Computed values

Co₃Al (space group #164), ε_[112̄0] = -3%, uniaxial by DFT-PBE → strain averaged over the two transverse directions 0.792 %
Th₃Tl₅ (space group #63) by DFT-r2SCAN → volume 28.5 Å³/atom